Calculated properties

MgTi2NbN4(021) [Cmmm, no. 65] was studied in r2SCAN, where its surface energy equals 1.29 J/m2.
Within r²SCAN+rVV10, KYCd2Te4(11-22) [P-3m1, no. 164] is found to have a surface energy of 0.51 J/m2.
Ba2GaPSe2(101) [Pnma, no. 62] was studied in r2SCAN, where its surface energy equals 0.50 J/m2.
Mg2HgCdZn2As4(110) [I41cd, no. 110] was studied in r2SCAN, where its surface energy equals 0.55 J/m2.